DFT results

We ran DFT (PBEsol) on orthorhombic Mg3Se2Te [Imm2] (remark: without LO-TO splitting) and found that its highest-frequency Γ mode without LO–TO splitting is 289 cm⁻¹.
We ran RPA@r²SCAN on rhombohedral CaSc2ZrO6 [R-3] (remark: doubtful: it includes the strain energy of another functional's geometry) and found that its ΔE_f is -3.60 eV atom⁻¹.
When Sr6AsN [C2/m] is calculated with r2SCAN meta-GGA, the shortest N–neighbor distance in the first coordination shell is 2.660 Å and the largest N–ligand distance in the first coordination shell is 2.672 Å.
We ran HSE06 hybrid DFT on BaCu2Ga [R-3m] and found that its computed band gap E_g is 0.00 eV.